First-principles data

Zr3Al2O [P4132] by r²SCAN => mass that the first step takes up from ice 1.6 %
Ca3Al2O6 [I4/mmm] by r²SCAN => mass that the first step takes up from ice 17.8 %